- the reaction Ru(EtCp)(dmpd)* + H* → Ru(EtCp)* + Hdmpd* on Ru(10-11), Hdmpd: 2,4-dimethyl-1,3-pentadiene, dmpd: 2,4-dimethylpentadienyl: rev-vdW-DF2 (remark: this method puts whole depositions too far uphill) ΔrE for separately adsorbed species -2.82 eV
- elementary step MoO(C₂H₅)Cl₂* + * → MoOCl₂* + C₂H₅* on Mo(110): optB88-vdW//rev-vdW-DF2 (remark: this method puts whole depositions too far uphill) ΔrE for separately adsorbed species -0.26 eV